Relaxed structures from a DFT study of these cases:
- a 2-atom Co cluster on bare AlN(10-10)
- a single Co adatom on bare AlN(10-10)
- a 3-atom Co cluster on bare AlN(10-10)
- a 4-atom Co cluster on bare AlN(10-10)
- a 5-atom Co cluster on bare AlN(10-10)
- a 6-atom Co cluster on bare AlN(10-10)

They can include metastable forms and reference structures, such as a clean host or a free molecule. Learned potentials proposed many of the starting structures, and made any amorphous part.

A slab (Al48Co3N48, net moment 5 μB), relaxed in r2SCAN+rVV10 with the first 48 atoms held:
99
Lattice="10.556 0 0 -4.6852 8.7729 0 0 0 27.4" pbc="T T F"
N 8.3 0.931 2
N 0.482 2.393 2
N 3.22 3.856 2
N 5.958 5.318 2
N -1.861 6.78 2
N 0.877 8.242 2
Al 1.306 0.851 2.201
Al 4.044 2.313 2.201
Al 6.782 3.775 2.201
Al -1.037 5.237 2.201
Al 1.701 6.699 2.201
Al 4.439 8.161 2.201
Al 6.656 0.716 2.763
N 3.024 0.928 2.84
Al -1.162 2.178 2.763
N 5.762 2.39 2.84
Al 1.576 3.64 2.763
N -2.057 3.853 2.84
Al 4.313 5.102 2.763
N 0.681 5.315 2.84
Al -3.505 6.564 2.763
N 3.419 6.777 2.84
Al -0.767 8.026 2.763
N -4.399 8.239 2.84
N 6.92 0.221 4.64
N -0.898 1.683 4.64
N 1.84 3.146 4.64
N 4.577 4.608 4.64
N -3.241 6.07 4.64
N -0.503 7.532 4.64
Al -0.01 0.019 4.68
Al 2.728 1.482 4.68
Al 5.466 2.944 4.68
Al -2.352 4.406 4.68
Al 0.386 5.868 4.68
Al 3.124 7.33 4.68
Al 5.277 0.003 5.512
N 1.644 0.218 5.535
Al 8.015 1.465 5.512
N 4.381 1.681 5.535
Al 0.197 2.927 5.512
N 7.119 3.143 5.535
Al 2.935 4.389 5.512
N -0.699 4.605 5.535
Al 5.672 5.852 5.512
N 2.039 6.067 5.535
Al -2.146 7.314 5.512
N 4.776 7.529 5.535
Al 1.369 0.734 7.348
N 8.292 0.952 7.333
Al 4.105 2.2 7.34
N 0.47 2.411 7.314
Al 6.842 3.657 7.348
N 3.21 3.874 7.304
N 5.951 5.338 7.308
Al 1.761 6.587 7.342
N -1.872 6.798 7.333
N 0.868 8.26 7.323
Al -0.974 5.121 7.353
Al 4.5 8.046 7.354
Al 6.643 0.736 8.184
N 3.028 0.944 8.226
Al -1.171 2.214 8.193
N 5.746 2.394 8.228
Al 1.556 3.684 8.163
N 8.484 3.876 8.224
Al 4.29 5.147 8.154
N 0.672 5.356 8.232
Al 7.026 6.592 8.19
N 3.388 6.809 8.233
Al -0.777 8.049 8.183
N -4.412 8.264 8.225
N 1.838 3.113 9.933
N 4.62 4.597 9.911
N 6.913 0.194 10.048
N -0.876 1.667 10.041
N 7.319 6.042 10.037
N -0.478 7.524 10.046
Al 2.703 1.452 10.065
Al 5.503 2.95 10.068
Al -2.33 4.372 10.104
Al 0.422 5.825 10.116
Al 3.137 7.272 10.119
Al 5.876 8.754 10.107
Al 5.203 0.14 10.695
Al 7.963 1.577 10.673
Al 0.17 3.053 10.694
Al 2.974 4.359 10.749
Al 5.588 5.942 10.686
Al -2.209 7.418 10.671
N 1.66 0.194 10.863
N 7.128 3.117 10.864
N -0.687 4.591 10.859
N 4.78 7.506 10.864
N 4.363 1.712 10.952
N 2.066 6.004 10.951
Co 3.682 2.811 12.467
Co 2.458 5.196 12.756
Co 3.171 3.888 14.385

A slab (Al48Co3N48, net moment 5 μB), relaxed in r2SCAN+rVV10 with the first 48 atoms held:
99
Lattice="10.556 0 0 -4.6852 8.7729 0 0 0 27.4" pbc="T T F"
N 8.3 0.931 2
N 0.482 2.393 2
N 3.22 3.856 2
N 5.958 5.318 2
N -1.861 6.78 2
N 0.877 8.242 2
Al 1.306 0.851 2.201
Al 4.044 2.313 2.201
Al 6.782 3.775 2.201
Al -1.037 5.237 2.201
Al 1.701 6.699 2.201
Al 4.439 8.161 2.201
Al 6.656 0.716 2.763
N 3.024 0.928 2.84
Al -1.162 2.178 2.763
N 5.762 2.39 2.84
Al 1.576 3.64 2.763
N -2.057 3.853 2.84
Al 4.313 5.102 2.763
N 0.681 5.315 2.84
Al -3.505 6.564 2.763
N 3.419 6.777 2.84
Al -0.767 8.026 2.763
N -4.399 8.239 2.84
N 6.92 0.221 4.64
N -0.898 1.683 4.64
N 1.84 3.146 4.64
N 4.577 4.608 4.64
N -3.241 6.07 4.64
N -0.503 7.532 4.64
Al -0.01 0.019 4.68
Al 2.728 1.482 4.68
Al 5.466 2.944 4.68
Al -2.352 4.406 4.68
Al 0.386 5.868 4.68
Al 3.124 7.33 4.68
Al 5.277 0.003 5.512
N 1.644 0.218 5.535
Al 8.015 1.465 5.512
N 4.381 1.681 5.535
Al 0.197 2.927 5.512
N 7.119 3.143 5.535
Al 2.935 4.389 5.512
N -0.699 4.605 5.535
Al 5.672 5.852 5.512
N 2.039 6.067 5.535
Al -2.146 7.314 5.512
N 4.776 7.529 5.535
Al 1.373 0.736 7.344
N 8.282 0.946 7.323
N 0.48 2.416 7.323
Al 6.84 3.667 7.338
N 3.222 3.883 7.331
Al -0.979 5.129 7.337
N 5.949 5.337 7.307
N -1.871 6.798 7.306
Al 4.495 8.041 7.344
N 0.854 8.255 7.332
Al 4.109 2.198 7.351
Al 1.761 6.582 7.352
Al 6.633 0.735 8.181
N 3.012 0.958 8.223
Al -1.167 2.187 8.166
N 5.764 2.415 8.235
Al 1.572 3.669 8.18
N -2.055 3.853 8.22
Al 4.319 5.152 8.208
N 0.658 5.326 8.236
Al -3.535 6.621 8.17
N 3.401 6.803 8.227
Al -0.811 8.05 8.207
N -4.424 8.284 8.202
N -3.229 6.061 9.904
N 6.93 0.19 10.03
N 9.667 1.66 10.017
N 1.86 3.124 10.028
Al -2.356 4.417 10.007
N 4.606 4.598 10.029
N -0.512 7.502 10.031
Al 2.744 1.416 10.106
Al 5.439 2.913 10.08
Al 0.425 5.872 10.079
Al 3.173 7.278 10.113
Al 5.899 8.718 10.088
Al 5.201 0.099 10.665
Al 7.973 1.532 10.671
Al 0.168 2.99 10.673
Al 2.899 4.506 10.666
N 1.649 0.19 10.865
N 4.395 1.655 10.87
N 7.131 3.109 10.902
N -0.677 4.569 10.922
Al 5.708 5.917 10.89
N 2.05 6.041 10.875
Al -2.225 7.338 10.888
N 4.806 7.496 10.871
Co 7.008 4.307 12.384
Co -1.508 5.42 12.424
Co -3.436 6.442 13.053

A slab (Al48Co3N48, net moment 5 μB), relaxed in r2SCAN+rVV10 with the first 48 atoms held:
99
Lattice="10.556 0 0 -4.6852 8.7729 0 0 0 27.4" pbc="T T F"
N 8.3 0.931 2
N 0.482 2.393 2
N 3.22 3.856 2
N 5.958 5.318 2
N -1.861 6.78 2
N 0.877 8.242 2
Al 1.306 0.851 2.201
Al 4.044 2.313 2.201
Al 6.782 3.775 2.201
Al -1.037 5.237 2.201
Al 1.701 6.699 2.201
Al 4.439 8.161 2.201
Al 6.656 0.716 2.763
N 3.024 0.928 2.84
Al -1.162 2.178 2.763
N 5.762 2.39 2.84
Al 1.576 3.64 2.763
N -2.057 3.853 2.84
Al 4.313 5.102 2.763
N 0.681 5.315 2.84
Al -3.505 6.564 2.763
N 3.419 6.777 2.84
Al -0.767 8.026 2.763
N -4.399 8.239 2.84
N 6.92 0.221 4.64
N -0.898 1.683 4.64
N 1.84 3.146 4.64
N 4.577 4.608 4.64
N -3.241 6.07 4.64
N -0.503 7.532 4.64
Al -0.01 0.019 4.68
Al 2.728 1.482 4.68
Al 5.466 2.944 4.68
Al -2.352 4.406 4.68
Al 0.386 5.868 4.68
Al 3.124 7.33 4.68
Al 5.277 0.003 5.512
N 1.644 0.218 5.535
Al 8.015 1.465 5.512
N 4.381 1.681 5.535
Al 0.197 2.927 5.512
N 7.119 3.143 5.535
Al 2.935 4.389 5.512
N -0.699 4.605 5.535
Al 5.672 5.852 5.512
N 2.039 6.067 5.535
Al -2.146 7.314 5.512
N 4.776 7.529 5.535
Al 1.373 0.737 7.344
N 8.281 0.946 7.323
N 0.48 2.416 7.323
Al 6.84 3.667 7.339
N 3.222 3.883 7.332
Al -0.98 5.129 7.337
N 5.948 5.336 7.305
N -1.871 6.799 7.305
Al 4.495 8.042 7.344
N 0.853 8.255 7.334
Al 4.109 2.198 7.352
Al 1.761 6.582 7.352
Al 6.633 0.735 8.182
N 3.012 0.958 8.225
Al -1.168 2.188 8.166
N 5.764 2.416 8.237
Al 1.572 3.67 8.18
N -2.055 3.854 8.22
Al 4.319 5.151 8.209
N 0.658 5.327 8.237
Al -3.536 6.622 8.163
N 3.401 6.804 8.227
Al -0.812 8.049 8.209
N -4.425 8.286 8.2
N -3.231 6.062 9.892
N 6.929 0.189 10.03
N 9.666 1.66 10.017
N 1.861 3.123 10.027
Al -2.357 4.419 10.009
N 4.607 4.599 10.03
N -0.517 7.5 10.037
Al 2.744 1.416 10.108
Al 5.44 2.914 10.085
Al 0.427 5.872 10.078
Al 3.174 7.279 10.113
Al 5.897 8.719 10.086
Al 5.2 0.098 10.667
Al 7.971 1.531 10.673
Al 0.17 2.986 10.673
Al 2.9 4.506 10.666
N 1.646 0.19 10.868
N 4.394 1.655 10.873
N 7.133 3.108 10.907
N -0.672 4.568 10.923
Al 5.712 5.92 10.891
N 2.051 6.041 10.874
Al -2.237 7.333 10.883
N 4.807 7.497 10.871
Co 7.053 4.354 12.355
Co -1.513 5.405 12.418
Co -3.412 6.481 13.056

A slab (Al48Co3N48, net moment 5 μB), relaxed in r2SCAN+rVV10 with the first 48 atoms held:
99
Lattice="10.556 0 0 -4.6852 8.7729 0 0 0 27.4" pbc="T T F"
N 8.3 0.931 2
N 0.482 2.393 2
N 3.22 3.856 2
N 5.958 5.318 2
N -1.861 6.78 2
N 0.877 8.242 2
Al 1.306 0.851 2.201
Al 4.044 2.313 2.201
Al 6.782 3.775 2.201
Al -1.037 5.237 2.201
Al 1.701 6.699 2.201
Al 4.439 8.161 2.201
Al 6.656 0.716 2.763
N 3.024 0.928 2.84
Al -1.162 2.178 2.763
N 5.762 2.39 2.84
Al 1.576 3.64 2.763
N -2.057 3.853 2.84
Al 4.313 5.102 2.763
N 0.681 5.315 2.84
Al -3.505 6.564 2.763
N 3.419 6.777 2.84
Al -0.767 8.026 2.763
N -4.399 8.239 2.84
N 6.92 0.221 4.64
N -0.898 1.683 4.64
N 1.84 3.146 4.64
N 4.577 4.608 4.64
N -3.241 6.07 4.64
N -0.503 7.532 4.64
Al -0.01 0.019 4.68
Al 2.728 1.482 4.68
Al 5.466 2.944 4.68
Al -2.352 4.406 4.68
Al 0.386 5.868 4.68
Al 3.124 7.33 4.68
Al 5.277 0.003 5.512
N 1.644 0.218 5.535
Al 8.015 1.465 5.512
N 4.381 1.681 5.535
Al 0.197 2.927 5.512
N 7.119 3.143 5.535
Al 2.935 4.389 5.512
N -0.699 4.605 5.535
Al 5.672 5.852 5.512
N 2.039 6.067 5.535
Al -2.146 7.314 5.512
N 4.776 7.529 5.535
Al 1.37 0.735 7.348
N 8.291 0.951 7.333
Al 4.104 2.2 7.34
N 0.47 2.411 7.31
Al 6.843 3.657 7.348
N 3.209 3.874 7.305
N 5.95 5.337 7.312
Al 1.761 6.587 7.343
N -1.872 6.798 7.332
N 0.868 8.26 7.323
Al -0.974 5.122 7.352
Al 4.499 8.045 7.353
Al 6.642 0.736 8.185
N 3.03 0.944 8.227
Al -1.171 2.214 8.19
N 5.745 2.394 8.228
Al 1.553 3.684 8.161
N -2.07 3.876 8.222
Al 4.288 5.144 8.161
N 0.671 5.357 8.232
Al 7.027 6.593 8.189
N 3.389 6.808 8.233
Al -0.777 8.05 8.184
N -4.411 8.263 8.221
N 1.831 3.108 9.924
N 4.614 4.593 9.928
N 6.911 0.195 10.049
N -0.875 1.664 10.036
N 7.32 6.04 10.034
N -0.476 7.525 10.047
Al 2.698 1.452 10.064
Al 5.508 2.951 10.066
Al -2.327 4.37 10.101
Al 0.424 5.825 10.116
Al 3.137 7.274 10.119
Al 5.876 8.752 10.102
Al 5.203 0.141 10.702
Al 7.966 1.574 10.671
Al 0.168 3.049 10.686
Al 5.59 5.946 10.681
Al -2.208 7.416 10.67
Al 2.959 4.343 10.758
N 1.659 0.19 10.856
N 7.134 3.114 10.857
N -0.684 4.588 10.859
N 2.07 6.004 10.946
N 4.782 7.507 10.86
N 4.36 1.72 10.955
Co 3.748 2.829 12.474
Co 2.445 5.235 12.749
Co 3.144 3.884 14.368

A slab (Al48Co3N48, net moment 5 μB), relaxed in PBEsol with the first 48 atoms held:
99
Lattice="10.556 0 0 -4.6852 8.7729 0 0 0 27.4" pbc="T T F"
N 8.3 0.931 2
N 0.482 2.393 2
N 3.22 3.856 2
N 5.958 5.318 2
N -1.861 6.78 2
N 0.877 8.242 2
Al 1.306 0.851 2.201
Al 4.044 2.313 2.201
Al 6.782 3.775 2.201
Al -1.037 5.237 2.201
Al 1.701 6.699 2.201
Al 4.439 8.161 2.201
Al 6.656 0.716 2.763
N 3.024 0.928 2.84
Al -1.162 2.178 2.763
N 5.762 2.39 2.84
Al 1.576 3.64 2.763
N -2.057 3.853 2.84
Al 4.313 5.102 2.763
N 0.681 5.315 2.84
Al -3.505 6.564 2.763
N 3.419 6.777 2.84
Al -0.767 8.026 2.763
N -4.399 8.239 2.84
N 6.92 0.221 4.64
N -0.898 1.683 4.64
N 1.84 3.146 4.64
N 4.577 4.608 4.64
N -3.241 6.07 4.64
N -0.503 7.532 4.64
Al -0.01 0.019 4.68
Al 2.728 1.482 4.68
Al 5.466 2.944 4.68
Al -2.352 4.406 4.68
Al 0.386 5.868 4.68
Al 3.124 7.33 4.68
Al 5.277 0.003 5.512
N 1.644 0.218 5.535
Al 8.015 1.465 5.512
N 4.381 1.681 5.535
Al 0.197 2.927 5.512
N 7.119 3.143 5.535
Al 2.935 4.389 5.512
N -0.699 4.605 5.535
Al 5.672 5.852 5.512
N 2.039 6.067 5.535
Al -2.146 7.314 5.512
N 4.776 7.529 5.535
Al 1.376 0.738 7.349
N 8.28 0.946 7.327
N 0.481 2.418 7.327
Al 6.842 3.666 7.345
N 3.224 3.884 7.338
Al -0.98 5.127 7.345
N 5.948 5.336 7.307
N -1.871 6.798 7.307
Al 4.494 8.041 7.349
N 0.851 8.254 7.338
Al 4.112 2.197 7.36
Al 1.759 6.578 7.359
Al 6.633 0.732 8.194
N 3.012 0.958 8.239
Al -1.166 2.185 8.178
Al 1.574 3.669 8.194
N -2.056 3.852 8.236
Al 4.323 5.15 8.223
Al -3.537 6.624 8.167
N 3.401 6.803 8.238
Al -0.813 8.045 8.223
N -4.426 8.29 8.211
N 5.767 2.418 8.254
N 0.654 5.327 8.256
N -3.237 6.064 9.896
N 6.926 0.184 10.041
N -0.885 1.658 10.027
N 1.867 3.12 10.04
Al -2.36 4.419 10.025
Al 2.749 1.41 10.124
Al 5.443 2.913 10.102
N 4.618 4.607 10.055
Al 0.424 5.87 10.104
Al 3.172 7.274 10.123
N -0.525 7.498 10.054
Al -4.654 8.716 10.1
Al 5.197 0.096 10.683
Al 7.981 1.513 10.698
Al 0.177 2.98 10.699
Al 2.902 4.508 10.683
N 1.646 0.192 10.902
N 4.396 1.66 10.908
Al 5.719 5.938 10.912
N 2.049 6.045 10.908
Al -2.244 7.323 10.915
N 4.797 7.512 10.903
N 7.139 3.098 10.956
N -0.673 4.562 10.955
Co 6.989 4.33 12.367
Co -1.606 5.375 12.368
Co -3.407 6.391 13.06

A slab (Al48Co3N48, net moment 5 μB), relaxed in rev-vdW-DF2 with the first 48 atoms held:
99
Lattice="10.556 0 0 -4.6852 8.7729 0 0 0 27.4" pbc="T T F"
N 8.3 0.931 2
N 0.482 2.393 2
N 3.22 3.856 2
N 5.958 5.318 2
N -1.861 6.78 2
N 0.877 8.242 2
Al 1.306 0.851 2.201
Al 4.044 2.313 2.201
Al 6.782 3.775 2.201
Al -1.037 5.237 2.201
Al 1.701 6.699 2.201
Al 4.439 8.161 2.201
Al 6.656 0.716 2.763
N 3.024 0.928 2.84
Al -1.162 2.178 2.763
N 5.762 2.39 2.84
Al 1.576 3.64 2.763
N -2.057 3.853 2.84
Al 4.313 5.102 2.763
N 0.681 5.315 2.84
Al -3.505 6.564 2.763
N 3.419 6.777 2.84
Al -0.767 8.026 2.763
N -4.399 8.239 2.84
N 6.92 0.221 4.64
N -0.898 1.683 4.64
N 1.84 3.146 4.64
N 4.577 4.608 4.64
N -3.241 6.07 4.64
N -0.503 7.532 4.64
Al -0.01 0.019 4.68
Al 2.728 1.482 4.68
Al 5.466 2.944 4.68
Al -2.352 4.406 4.68
Al 0.386 5.868 4.68
Al 3.124 7.33 4.68
Al 5.277 0.003 5.512
N 1.644 0.218 5.535
Al 8.015 1.465 5.512
N 4.381 1.681 5.535
Al 0.197 2.927 5.512
N 7.119 3.143 5.535
Al 2.935 4.389 5.512
N -0.699 4.605 5.535
Al 5.672 5.852 5.512
N 2.039 6.067 5.535
Al -2.146 7.314 5.512
N 4.776 7.529 5.535
N 8.281 0.947 7.332
N 0.48 2.418 7.332
N 3.223 3.884 7.344
Al -0.979 5.127 7.35
N 5.947 5.337 7.315
N -1.871 6.799 7.315
N 0.852 8.255 7.344
Al 1.376 0.736 7.355
Al 4.11 2.196 7.365
Al 6.841 3.666 7.35
Al 1.761 6.578 7.365
Al 4.495 8.04 7.356
Al 6.635 0.732 8.206
Al -1.167 2.186 8.19
Al 1.573 3.668 8.206
N -2.057 3.853 8.244
Al 4.322 5.148 8.236
Al -3.534 6.62 8.186
Al -0.811 8.045 8.235
N -4.424 8.287 8.224
N 3.012 0.958 8.252
N 5.766 2.418 8.264
N 0.655 5.327 8.265
N 3.401 6.803 8.251
N -3.236 6.061 9.925
N -0.885 1.659 10.044
Al -2.358 4.415 10.039
N 6.927 0.186 10.059
Al 2.749 1.412 10.143
Al 5.446 2.912 10.118
N 1.865 3.12 10.058
N 4.617 4.605 10.073
Al 0.423 5.867 10.119
Al 3.171 7.275 10.142
N -0.523 7.497 10.072
Al -4.656 8.719 10.117
Al 5.201 0.09 10.721
Al 7.985 1.508 10.736
Al 0.179 2.974 10.737
Al 2.904 4.501 10.721
N 1.647 0.191 10.918
N 4.398 1.659 10.926
Al 5.717 5.934 10.943
N 2.049 6.042 10.925
Al -2.24 7.323 10.945
N 4.798 7.511 10.919
N 7.142 3.1 10.971
N -0.677 4.561 10.97
Co 6.982 4.316 12.425
Co -1.592 5.372 12.426
Co -3.413 6.401 13.121

A slab (Al48Co3N48, net moment 5 μB), relaxed in PBEsol with the first 48 atoms held:
99
Lattice="10.556 0 0 -4.6852 8.7729 0 0 0 27.4" pbc="T T F"
N 8.3 0.931 2
N 0.482 2.393 2
N 3.22 3.856 2
N 5.958 5.318 2
N -1.861 6.78 2
N 0.877 8.242 2
Al 1.306 0.851 2.201
Al 4.044 2.313 2.201
Al 6.782 3.775 2.201
Al -1.037 5.237 2.201
Al 1.701 6.699 2.201
Al 4.439 8.161 2.201
Al 6.656 0.716 2.763
N 3.024 0.928 2.84
Al -1.162 2.178 2.763
N 5.762 2.39 2.84
Al 1.576 3.64 2.763
N -2.057 3.853 2.84
Al 4.313 5.102 2.763
N 0.681 5.315 2.84
Al -3.505 6.564 2.763
N 3.419 6.777 2.84
Al -0.767 8.026 2.763
N -4.399 8.239 2.84
N 6.92 0.221 4.64
N -0.898 1.683 4.64
N 1.84 3.146 4.64
N 4.577 4.608 4.64
N -3.241 6.07 4.64
N -0.503 7.532 4.64
Al -0.01 0.019 4.68
Al 2.728 1.482 4.68
Al 5.466 2.944 4.68
Al -2.352 4.406 4.68
Al 0.386 5.868 4.68
Al 3.124 7.33 4.68
Al 5.277 0.003 5.512
N 1.644 0.218 5.535
Al 8.015 1.465 5.512
N 4.381 1.681 5.535
Al 0.197 2.927 5.512
N 7.119 3.143 5.535
Al 2.935 4.389 5.512
N -0.699 4.605 5.535
Al 5.672 5.852 5.512
N 2.039 6.067 5.535
Al -2.146 7.314 5.512
N 4.776 7.529 5.535
N 8.292 0.954 7.341
Al 4.105 2.197 7.349
N 0.467 2.407 7.31
N 3.21 3.875 7.305
N 5.954 5.338 7.31
Al 1.761 6.588 7.347
N -1.875 6.799 7.34
N 0.867 8.261 7.328
Al 1.373 0.732 7.357
Al 6.843 3.653 7.357
Al -0.976 5.122 7.36
Al 4.501 8.047 7.361
Al 6.644 0.733 8.2
N 3.032 0.943 8.248
Al -1.168 2.214 8.208
N 5.744 2.393 8.249
Al 1.547 3.685 8.153
N -2.071 3.877 8.239
Al 4.292 5.151 8.154
N 0.669 5.362 8.248
Al 7.025 6.589 8.207
N 3.386 6.813 8.25
Al -0.774 8.046 8.199
N -4.412 8.265 8.24
N 1.825 3.103 9.908
N 4.622 4.596 9.911
N 6.909 0.189 10.067
Al 2.697 1.451 10.091
N -0.867 1.668 10.057
Al 5.508 2.952 10.093
Al -2.325 4.366 10.122
Al 0.431 5.82 10.14
N 7.313 6.035 10.055
Al 3.137 7.265 10.144
N -0.47 7.523 10.066
Al 5.879 8.749 10.122
Al 5.198 0.152 10.722
Al 7.969 1.572 10.688
Al 0.18 3.055 10.723
Al 2.961 4.34 10.709
Al 5.579 5.94 10.716
Al -2.208 7.412 10.686
N 1.658 0.19 10.896
N 7.134 3.116 10.897
N -0.687 4.596 10.899
N 4.777 7.514 10.899
N 4.353 1.732 11.011
N 2.078 5.989 11.005
Co 3.708 2.901 12.441
Co 2.512 5.104 12.747
Co 3.148 3.825 14.299

A slab (Al48Co3N48, net moment 5 μB), relaxed in rev-vdW-DF2 with the first 48 atoms held:
99
Lattice="10.556 0 0 -4.6852 8.7729 0 0 0 27.4" pbc="T T F"
N 8.3 0.931 2
N 0.482 2.393 2
N 3.22 3.856 2
N 5.958 5.318 2
N -1.861 6.78 2
N 0.877 8.242 2
Al 1.306 0.851 2.201
Al 4.044 2.313 2.201
Al 6.782 3.775 2.201
Al -1.037 5.237 2.201
Al 1.701 6.699 2.201
Al 4.439 8.161 2.201
Al 6.656 0.716 2.763
N 3.024 0.928 2.84
Al -1.162 2.178 2.763
N 5.762 2.39 2.84
Al 1.576 3.64 2.763
N -2.057 3.853 2.84
Al 4.313 5.102 2.763
N 0.681 5.315 2.84
Al -3.505 6.564 2.763
N 3.419 6.777 2.84
Al -0.767 8.026 2.763
N -4.399 8.239 2.84
N 6.92 0.221 4.64
N -0.898 1.683 4.64
N 1.84 3.146 4.64
N 4.577 4.608 4.64
N -3.241 6.07 4.64
N -0.503 7.532 4.64
Al -0.01 0.019 4.68
Al 2.728 1.482 4.68
Al 5.466 2.944 4.68
Al -2.352 4.406 4.68
Al 0.386 5.868 4.68
Al 3.124 7.33 4.68
Al 5.277 0.003 5.512
N 1.644 0.218 5.535
Al 8.015 1.465 5.512
N 4.381 1.681 5.535
Al 0.197 2.927 5.512
N 7.119 3.143 5.535
Al 2.935 4.389 5.512
N -0.699 4.605 5.535
Al 5.672 5.852 5.512
N 2.039 6.067 5.535
Al -2.146 7.314 5.512
N 4.776 7.529 5.535
N 8.291 0.953 7.346
N 0.467 2.409 7.318
N 3.209 3.876 7.312
N 5.952 5.339 7.318
N -1.874 6.8 7.345
N 0.867 8.261 7.334
Al 1.372 0.732 7.362
Al 4.105 2.197 7.354
Al 6.843 3.654 7.362
Al -0.976 5.121 7.366
Al 1.762 6.586 7.355
Al 4.501 8.046 7.367
Al 6.644 0.733 8.212
Al -1.169 2.213 8.219
Al 1.55 3.682 8.171
Al 4.292 5.147 8.173
Al 7.026 6.59 8.218
Al -0.774 8.046 8.211
N 3.03 0.943 8.256
N 5.745 2.394 8.257
N -2.072 3.878 8.252
N 0.669 5.36 8.259
N 3.388 6.812 8.261
N -4.412 8.266 8.253
N 1.829 3.105 9.936
N 4.617 4.595 9.939
N 6.91 0.19 10.084
Al 2.701 1.45 10.104
N -0.87 1.665 10.073
Al 5.507 2.949 10.106
Al -2.325 4.367 10.142
N 7.316 6.036 10.071
N -0.471 7.523 10.083
Al 5.879 8.749 10.142
Al 0.429 5.821 10.157
Al 3.137 7.267 10.16
Al 7.971 1.567 10.726
Al 5.586 5.934 10.749
Al -2.204 7.407 10.726
Al 5.203 0.143 10.761
Al 0.18 3.046 10.753
Al 2.961 4.34 10.755
N 1.661 0.19 10.913
N 7.133 3.113 10.913
N -0.684 4.592 10.917
N 4.779 7.51 10.917
N 4.355 1.729 11.024
N 2.076 5.993 11.018
Co 3.716 2.894 12.501
Co 2.508 5.126 12.802
Co 3.148 3.836 14.373

A slab (Al48Co4N48, net moment 8 μB), relaxed in r2SCAN+rVV10 with the first 48 atoms held:
100
Lattice="10.556 0 0 -4.6852 8.7729 0 0 0 27.4" pbc="T T F"
N 8.3 0.931 2
N 0.482 2.393 2
N 3.22 3.856 2
N 5.958 5.318 2
N -1.861 6.78 2
N 0.877 8.242 2
Al 1.306 0.851 2.201
Al 4.044 2.313 2.201
Al 6.782 3.775 2.201
Al -1.037 5.237 2.201
Al 1.701 6.699 2.201
Al 4.439 8.161 2.201
Al 6.656 0.716 2.763
N 3.024 0.928 2.84
Al -1.162 2.178 2.763
N 5.762 2.39 2.84
Al 1.576 3.64 2.763
N -2.057 3.853 2.84
Al 4.313 5.102 2.763
N 0.681 5.315 2.84
Al -3.505 6.564 2.763
N 3.419 6.777 2.84
Al -0.767 8.026 2.763
N -4.399 8.239 2.84
N 6.92 0.221 4.64
N -0.898 1.683 4.64
N 1.84 3.146 4.64
N 4.577 4.608 4.64
N -3.241 6.07 4.64
N -0.503 7.532 4.64
Al -0.01 0.019 4.68
Al 2.728 1.482 4.68
Al 5.466 2.944 4.68
Al -2.352 4.406 4.68
Al 0.386 5.868 4.68
Al 3.124 7.33 4.68
Al 5.277 0.003 5.512
N 1.644 0.218 5.535
Al 8.015 1.465 5.512
N 4.381 1.681 5.535
Al 0.197 2.927 5.512
N 7.119 3.143 5.535
Al 2.935 4.389 5.512
N -0.699 4.605 5.535
Al 5.672 5.852 5.512
N 2.039 6.067 5.535
Al -2.146 7.314 5.512
N 4.776 7.529 5.535
N 8.291 0.951 7.309
Al 4.093 2.192 7.328
N 0.456 2.407 7.339
Al 6.854 3.667 7.328
N 3.199 3.87 7.322
N 5.956 5.343 7.322
Al 1.752 6.591 7.337
N -1.858 6.81 7.339
Al 4.501 8.059 7.337
N 0.865 8.26 7.309
Al 1.374 0.737 7.358
Al -0.981 5.117 7.357
Al 4.294 5.139 8.147
Al 6.64 0.744 8.184
N 3.022 0.962 8.244
Al 9.347 2.194 8.227
N 5.749 2.415 8.153
Al 1.549 3.662 8.189
N 8.471 3.872 8.244
N 0.672 5.339 8.23
Al -3.508 6.599 8.189
N 3.411 6.793 8.203
Al -0.754 8.075 8.226
N 6.142 8.261 8.232
N 6.93 0.203 9.929
Al 5.488 2.904 9.935
N 1.85 3.103 10.036
N 4.588 4.588 9.973
N -3.213 6.039 10.036
Al 3.119 7.336 10.009
Al 0.035 0.032 10.083
Al 2.788 1.434 10.127
N 9.628 1.659 10.062
Al 8.21 4.33 10.126
Al 0.352 5.838 10.079
N -0.465 7.543 10.059
Al 0.123 3.018 10.686
Al 2.905 4.444 10.669
Al 5.643 5.907 10.67
Al -2.179 7.425 10.685
N 2.054 6.01 10.842
N 4.815 7.486 10.843
N 1.669 0.195 10.874
N 4.449 1.705 10.882
N 7.062 3.1 10.88
N -0.693 4.573 10.873
Al 5.358 0.041 10.985
Al 7.938 1.421 10.989
Co 5.897 2.129 12.287
Co 1.933 6.979 12.483
Co 4.059 8.11 12.476
Co 6.85 0.331 13.255
